DFT (PBEsol) predicts that a (11-20) slab of YAlO3 (yttrium orthoaluminate) (space group R-3c, No. 167) (d_slab = 5.3 Å) has a mean distance to the closest neighbouring atom of 1.913 Å, a vertical distance between the film's topmost and bottommost nuclei of 4.458 Å and a shortest interatomic contact of 1.806 Å.
DFT (PBEsol) predicts that the (100) surface of RbAuO2 (space group Cmcm) (11.8 Å film) has a mean distance to the closest neighbouring atom of 2.186 Å, a vertical distance between the film's topmost and bottommost nuclei of 9.387 Å and a shortest interatomic contact of 2.003 Å.
DFT (PBEsol) gives a (001) slab of PdSi (palladium monosilicide) (space group Pmmn, No. 59) (d_slab = 5.0 Å) a mean distance to the closest neighbouring atom of 2.441 Å, a vertical distance between the film's topmost and bottommost nuclei of 3.061 Å and a shortest interatomic contact of 2.441 Å.
DFT (PBE) predicts that the CeLaO2Te (100) surface (space group I4mm, No. 107) (d_slab = 4.1 Å) has a mean distance to the closest neighbouring atom of 2.436 Å, a vertical distance between the film's topmost and bottommost nuclei of 3.737 Å and a shortest interatomic contact of 2.213 Å.
DFT (PBEsol) gives the ISi2Y3 (11-20) surface (space group P-3m1, No. 164) (d_slab = 8.3 Å) a mean distance to the closest neighbouring atom of 2.803 Å, a vertical distance between the film's topmost and bottommost nuclei of 6.400 Å and a shortest interatomic contact of 2.672 Å.
DFT (PBEsol) predicts that the Ge2PtTi (100) surface (space group Pmn21, No. 31) (d_slab = 7.4 Å) has a mean distance to the closest neighbouring atom of 2.521 Å, a vertical distance between the film's topmost and bottommost nuclei of 5.817 Å and a shortest interatomic contact of 2.424 Å.
DFT (PBEsol) gives a (100) film of MnAlGe (about 8 Å thick, with Cr for the outermost Mn) a mean distance to the closest neighbouring atom of 2.482 Å, an out-of-plane distance between the outermost atoms of 6.090 Å and a substituent–host NN distance in the slab of 2.448 Å.
DFT (PBEsol) gives a (001) slab of MgSiO3 (magnesium metasilicate) (space group C2/m, No. 12) (d_slab = 22.1 Å) a mean distance to the closest neighbouring atom of 1.701 Å, a vertical distance between the film's topmost and bottommost nuclei of 20.97 Å and a shortest interatomic contact of 1.589 Å.
DFT (PBE) gives the (010) surface of GeCSi6 (space group Cm) (3.7 Å film) a mean distance to the closest neighbouring atom of 2.068 Å, a vertical distance between the film's topmost and bottommost nuclei of 3.218 Å and a shortest interatomic contact of 1.821 Å.
DFT (PBE) predicts that a (001) slab of TiN (titanium nitride) (d_slab = 6.4 Å) has a mean distance to the closest neighbouring atom of 2.061 Å, a vertical distance between the film's topmost and bottommost nuclei of 4.380 Å and a shortest interatomic contact of 1.991 Å.
DFT (PBE) predicts that the (11-20) surface of CoFe (space group P-6m2) (6.1 Å film) (remark: doubtful) has a mean distance to the closest neighbouring atom of 2.349 Å, a vertical distance between the film's topmost and bottommost nuclei of 4.728 Å and a shortest interatomic contact of 2.313 Å.
DFT (PBEsol) gives the double perovskite Ba2LiO6Os (110) surface (d_slab = 11.4 Å) a mean distance to the closest neighbouring atom of 2.062 Å, a vertical distance between the film's topmost and bottommost nuclei of 10.99 Å and a shortest interatomic contact of 1.798 Å.
r2SCAN meta-GGA predicts that a (001) slab of MgO (magnesium oxide) (d_slab = 10.5 Å) has a mean distance to the closest neighbouring atom of 2.091 Å, a vertical distance between the film's topmost and bottommost nuclei of 8.442 Å and a shortest interatomic contact of 2.081 Å.
DFT (PBEsol) predicts that the gamma-N3Nb4 (100) surface (space group I4/mmm, No. 139) (d_slab = 10.9 Å) has a mean distance to the closest neighbouring atom of 2.112 Å, a vertical distance between the film's topmost and bottommost nuclei of 9.051 Å and a shortest interatomic contact of 2.036 Å.
DFT (PBEsol) gives a (10-10) slab of ZnTe (zinc telluride) (about 11 Å thick, with selenium in place of the outermost tellurium) a mean distance to the closest neighbouring atom of 2.499 Å, an out-of-plane distance between the outermost atoms of 8.513 Å and a substituent–host NN distance in the slab of 2.337 Å.
r2SCAN+D3(BJ) predicts that a 2D slab of SSb2SeTe (space group R3m, No. 160) (number of layers: 2) has a mean distance to the closest neighbouring atom of 2.854 Å, an out-of-plane distance between the outermost atoms of 16.60 Å and a mean interlayer distance of 9.772 Å.
r2SCAN meta-GGA gives the (100) surface of HfCoNiSi2 (space group I-4m2) (3.7 Å film) a mean distance to the closest neighbouring atom of 2.230 Å, a vertical distance between the film's topmost and bottommost nuclei of 3.110 Å and a shortest interatomic contact of 2.177 Å.
DFT (PBEsol) predicts that the BiLiMg (110) surface (space group F-43m, No. 216) (d_slab = 4.6 Å) (remark: doubtful: the cells may differ in a second way, such as a distortion that only some of them made, so their differences needn't come from the stated change) has a mean distance to the closest neighbouring atom of 2.827 Å, a vertical distance between the film's topmost and bottommost nuclei of 3.043 Å and a shortest interatomic contact of 2.821 Å.
DFT (PBEsol) gives the (100) surface of WMo3N2 (space group Imm2) (8.4 Å film) a mean distance to the closest neighbouring atom of 2.060 Å, a vertical distance between the film's topmost and bottommost nuclei of 6.595 Å and a shortest interatomic contact of 1.976 Å.
DFT (PBEsol) gives the (110) surface of NbSb2 (space group C2/m) (13.4 Å film) a mean distance to the closest neighbouring atom of 2.819 Å, a vertical distance between the film's topmost and bottommost nuclei of 12.38 Å and a shortest interatomic contact of 2.743 Å.
DFT (PBE) predicts that the 9R-zinc sulfide (11-20) surface (d_slab = 7.7 Å) has a mean distance to the closest neighbouring atom of 2.291 Å, a vertical distance between the film's topmost and bottommost nuclei of 6.108 Å and a shortest interatomic contact of 2.263 Å.
DFT (PBE) gives the As2Ga2InP (11-20) surface (space group P3m1, No. 156) (d_slab = 8.2 Å) a mean distance to the closest neighbouring atom of 2.460 Å, a vertical distance between the film's topmost and bottommost nuclei of 7.185 Å and a shortest interatomic contact of 2.366 Å.
DFT (PBEsol) gives the As2Ba3La (100) surface (space group Immm, No. 71) (d_slab = 4.7 Å) a mean distance to the closest neighbouring atom of 3.086 Å, a vertical distance between the film's topmost and bottommost nuclei of 3.344 Å and a shortest interatomic contact of 2.867 Å.
DFT (PBE) predicts that the Al3Ni2Ti (10-10) surface (space group P-3m1, No. 164) (d_slab = 7.2 Å) has a mean distance to the closest neighbouring atom of 2.457 Å, a vertical distance between the film's topmost and bottommost nuclei of 5.257 Å and a shortest interatomic contact of 2.346 Å.
DFT (PBE) predicts that the GeO4Si (110) surface (space group C2221, No. 20) (d_slab = 5.1 Å) has a mean distance to the closest neighbouring atom of 1.669 Å, a vertical distance between the film's topmost and bottommost nuclei of 2.393 Å and a shortest interatomic contact of 1.634 Å.
DFT (PBEsol) gives the C2GeSi3 (100) surface (space group Imm2, No. 44) (d_slab = 8.0 Å) a mean distance to the closest neighbouring atom of 1.954 Å, a vertical distance between the film's topmost and bottommost nuclei of 7.934 Å and a shortest interatomic contact of 1.806 Å.
DFT (PBEsol) predicts that the (010) surface of HfZrO4 (space group Pmmn) (3.6 Å film) has a mean distance to the closest neighbouring atom of 1.979 Å, a vertical distance between the film's topmost and bottommost nuclei of 1.896 Å and a shortest interatomic contact of 1.973 Å.
DFT (PBE) predicts that the PbSSnTe (11-20) surface (space group R3m, No. 160) (d_slab = 8.8 Å) has a mean distance to the closest neighbouring atom of 2.768 Å, a vertical distance between the film's topmost and bottommost nuclei of 6.885 Å and a shortest interatomic contact of 2.632 Å.
DFT (PBE) gives the Pt8Ti (001) surface (space group I4/mmm, No. 139) (d_slab = 3.9 Å) a mean distance to the closest neighbouring atom of 2.651 Å, a vertical distance between the film's topmost and bottommost nuclei of 2.047 Å and a shortest interatomic contact of 2.602 Å.
r2SCAN meta-GGA gives the Al2BInP4 (11-20) surface (space group P3m1, No. 156) (d_slab = 9.4 Å) a mean distance to the closest neighbouring atom of 2.213 Å, a vertical distance between the film's topmost and bottommost nuclei of 8.749 Å and a shortest interatomic contact of 1.885 Å.
DFT (PBE) gives a (110) slab of AgInNaY (about 8 Å thick, with thallium in place of the outermost indium) a mean distance to the closest neighbouring atom of 3.114 Å, an out-of-plane distance between the outermost atoms of 5.690 Å and a substituent–host NN distance in the slab of 3.230 Å.
DFT (PBE) predicts that the (111) surface of L12 Fe3Pd (space group Pm-3m) (8.6 Å film) has a mean distance to the closest neighbouring atom of 2.589 Å, a vertical distance between the film's topmost and bottommost nuclei of 6.529 Å and a shortest interatomic contact of 2.562 Å.